Computed values

* SrVO(PO<sub>4</sub>) (#15): r2SCAN+U shifted to the HSE06 gap calculated onset above band gap 0.34 eV, onset of direct absorption at 10 per μm 2.66 eV, direct absorption at 589 nm 0.00 per μm, efficiency of an ideal solar cell 0.5 μm thick by direct absorption 8.1 %
* SrHfS<sub>3</sub> (#11): r2SCAN shifted to the HSE06 gap calculated onset above band gap 0.58 eV, onset of direct absorption at 10 per μm 3.28 eV, direct absorption at 589 nm 0.059 per μm, efficiency of an ideal solar cell 0.5 μm thick by direct absorption 11.6 %
* KCu<sub>2</sub>VCl<sub>8</sub> (#2): r2SCAN+rVV10 shifted to the HSE06 gap calculated onset above band gap 0.12 eV, onset of direct absorption at 10 per μm 0.97 eV, direct absorption at 589 nm 6.2 per μm, efficiency of an ideal solar cell 0.5 μm thick by direct absorption 22.7 %
* Na<sub>2</sub>Tl<sub>3</sub>I<sub>3</sub>Br<sub>2</sub> (#139): r2SCAN shifted to the HSE06 gap with spin–orbit coupling calculated onset above band gap 0.04 eV, onset of direct absorption at 10 per μm 3.23 eV, direct absorption at 589 nm 0.00 per μm, efficiency of an ideal solar cell 0.5 μm thick by direct absorption 10.7 %
* gamma-Sr<sub>2</sub>GeSe<sub>4</sub>: r2SCAN+rVV10 shifted to the HSE06 gap calculated onset above band gap 0.66 eV, onset of direct absorption at 10 per μm 3.52 eV, direct absorption at 589 nm 0.00 per μm, efficiency of an ideal solar cell 0.5 μm thick by direct absorption 2.0 %
* K<sub>2</sub>MnPo<sub>2</sub> (#72): r2SCAN+rVV10 shifted to the HSE06 gap calculated onset above band gap 0.13 eV, onset of direct absorption at 10 per μm 2.96 eV, direct absorption at 589 nm 0.00 per μm, efficiency of an ideal solar cell 0.5 μm thick by direct absorption 12.1 %
* Sr5SnTe6 (C2/m): r2SCAN+rVV10 shifted to the HSE06 gap calculated onset above band gap 0.45 eV, onset of direct absorption at 10 per μm 3.28 eV, direct absorption at 589 nm 0.00 per μm, efficiency of an ideal solar cell 0.5 μm thick by direct absorption 5.1 %
* Ga2PoSe2 (I41md): r2SCAN+rVV10 shifted to the HSE06 gap calculated onset above band gap 0.17 eV, onset of direct absorption at 10 per μm 2.59 eV, direct absorption at 589 nm 0.00 per μm, efficiency of an ideal solar cell 0.5 μm thick by direct absorption 15.0 %